Computed values

monoclinic Ag2InSn (P2/c) (2 + 2 superlattice) was studied in GGA-PBEsol, where its mean separation ⟨d⟩ between indium and its 12 closest neighbors equals 3.083 angstrom and its mean separation ⟨d⟩ between tin and its 12 closest neighbors equals 3.104 angstrom.